half-Heusler ScNiSb (F-43m) / WC (remark: doubtful: the gap is so narrow that the bands may be inverted) / hole effective mass (harmonic mean over directions) 0.353 m0
Cd1 Ir1 Si3 (No. 107) / GGA-PBE / V/N 16.8 Å3/atom
Ag1 Rh2 Ru1 (No. 156) / r²SCAN / bulk modulus B_0 218 GPa
CaF2-type PtGa2 / r²SCAN / electronic DOS in a window of about ±0.2 eV centered on the Fermi energy 0.352 states/eV per atom / mean magnitude of the group velocity on the Fermi surface 11.40 10⁵ m/s
cubic Rb2S, +1.5% axial strain in the [001] direction / rSCAN / conduction-band effective mass 0.35 m0
Ge1 Mg1 Na1 (No. 129) / r²SCAN / heat of formation -0.16 eV/atom
C2 Si1 Ti1 (No. 115) / GGA-PBEsol / Debye temperature Θ_D from the average sound velocity 591.2 K
Ge2 Si1 Ta1 (No. 166) / GGA-PBEsol / mass density 8.756 g/cm³ / ⟨d_NN⟩ 2.575 angstrom / a 3.312 angstrom / lattice parameter c 21.21 angstrom / ⟨d_NN⟩ (Ge site, 6-fold coordination) 2.605 angstrom
zincblende ZnSe (No. 216), under biaxial strain of +1% in the (111) plane / LDA / computed lowest direct band-gap energy E_dir 0.996 eV; vs expt.: unstrained ZnSe (F-43m): band gap = 2.8 eV (0 K)
As1 P1 Ta2 (No. 187) / r²SCAN / basal-plane ρλ 73.97 10⁻¹⁶ Ω m² / ρ_0 × λ (∥ c) 38.17 10⁻¹⁶ Ω m² / Poisson's ratio ν_H in the Hill approximation 0.239 / longitudinal acoustic velocity (polycrystalline average) 5.562 km/s / polycrystalline transverse sound velocity 3.255 km/s / Debye temperature Θ_D from the average sound velocity 421.7 K
ScYN2 (P4/nmm) / MACE-MPA-0 (machine-learned potential) (remark: without LO-TO splitting) / highest optical phonon frequency at Γ 590 cm⁻¹
Hf2 Li1 (No. 139) / r²SCAN / softest optical mode frequency at q = 0 (negative if unstable) 130.4 cm⁻¹